crystal & space group & method & reflectance at 450 nm [%] & reflectance at 550 nm [%] & reflectance at 633 nm [%] & reflectance at 650 nm [%] \\
\hline
BaPt6Sb4 & I-42m & DFT-r2SCAN & 48 & 52 & 53 & 53 \\
SrMg3Zn2 & P6/mmm & DFT-r2SCAN & 72 & 73 & 79 & 80 \\
LiYbSb & Pnma & DFT-r2SCAN & 39 & 34 & 31 & 30 \\
CaMgP & I4/mmm & DFT-r2SCAN & 37 & 39 & 39 & 39 \\
TiPdSn & P6_3/mmc & DFT-r2SCAN & 43 & 50 & 50 & 50 \\
Ca2Cu5Zn5 & Pmmm & DFT-r2SCAN & 54 & 79 & 84 & 84 \\
BaLaPdSe3 & Cmcm & r2SCAN+rVV10 & 27 & 20 & 21 & 21 \\
Sc5Zn4Ga & P4/mmm & DFT-r2SCAN & 48 & 51 & 54 & 54 \\
Cu2Ga3 & C2/c & DFT-r2SCAN & 74 & 71 & 72 & 73 \\
L12 Fe3Pt & Pm-3m & DFT-r2SCAN & 54 & 56 & 60 & 60 \\
AuSe3 & Pnma & r2SCAN+rVV10 & 35 & 33 & 36 & 35 \\
LaAu9Ga3 & C2/m & DFT-r2SCAN & 56 & 64 & 70 & 71 \\
Au4In2Bi3 & C2/m & r2SCAN+rVV10 & 69 & 71 & 71 & 72 \\
Zr2Co & C2/m & DFT-r2SCAN & 55 & 58 & 59 & 59 \\
ScMg8 & I4/mmm & DFT-r2SCAN & 79 & 79 & 79 & 79 \\
SrIrGe & P2_13 & DFT-r2SCAN & 48 & 50 & 49 & 48 \\